First-principles data

Fe1 Ni1 Pt1 [Amm2]
functional: r²SCAN
ρλ figure of merit along the worst transport axis: 12.9 ×10⁻¹⁶ Ω m²
spin polarization of the current: 66 %

ScNiIr2B [P4/mmm]
functional: r²SCAN
ρλ figure of merit along the worst transport axis: 72.9 ×10⁻¹⁶ Ω m²

Al4 Ga1 La2 Pd3 [P-4m2]
functional: r²SCAN
ρλ figure of merit along the worst transport axis: 38.2 ×10⁻¹⁶ Ω m²

Bi2 Ca1 Pd3 [C2/m]
functional: r²SCAN
ρλ figure of merit along the worst transport axis: 36.5 ×10⁻¹⁶ Ω m²

Cu4 In1 Mn1 [P63mc]
functional: r²SCAN
ρλ figure of merit along the worst transport axis: 24.1 ×10⁻¹⁶ Ω m²
spin polarization of the current: 73 %

TiAgIn2 [P4/mmm]
functional: r²SCAN
ρλ figure of merit along the worst transport axis: 21.9 ×10⁻¹⁶ Ω m²

Nd1 Pt2 Si2 [P4/nmm]
functional: r²SCAN
ρλ figure of merit along the worst transport axis: 27.1 ×10⁻¹⁶ Ω m²

Ag4 As2 Ca1 [R-3m]
functional: r²SCAN
ρλ figure of merit along the worst transport axis: 95.6 ×10⁻¹⁶ Ω m²

Au6 Nd3 Sn5 [Pmmn]
functional: r²SCAN
ρλ figure of merit along the worst transport axis: 44.4 ×10⁻¹⁶ Ω m²

Tl2PuSnS4 [P2/m]
functional: r²SCAN+rVV10
ρλ figure of merit along the worst transport axis: 516 ×10⁻¹⁶ Ω m²

Ba1 Pd2 Sc1 [P4/mmm]
functional: r²SCAN
ρλ figure of merit along the worst transport axis: 25.0 ×10⁻¹⁶ Ω m²

C2 Se1 Y2 [C2/c]
functional: r²SCAN
ρλ figure of merit along the worst transport axis: 120 ×10⁻¹⁶ Ω m²

C4 Ru1 Sr3 [C2/m]
functional: r²SCAN
ρλ figure of merit along the worst transport axis: 208 ×10⁻¹⁶ Ω m²

Ti2VAlC [P4/mmm]
functional: r²SCAN
ρλ figure of merit along the worst transport axis: 98.4 ×10⁻¹⁶ Ω m²

Ba6 Pt2 S1 [R-3]
functional: r²SCAN
ρλ figure of merit along the worst transport axis: 42.0 ×10⁻¹⁶ Ω m²

Ag3 In2 La1 [C2/m]
functional: r²SCAN
ρλ figure of merit along the worst transport axis: 37.0 ×10⁻¹⁶ Ω m²